DFT (r2SCAN) gives GeK<sub>2</sub>Mn<sub>4</sub>S<sub>3</sub> in Amm2 a highest magnetic moment on any atom of 3.87 μB, a saturation magnetisation μ_0M_s of 0.00 T and a min(E<sub>non</sub>-FM) − E<sub>FM</sub> of -470 meV per magnetic atom.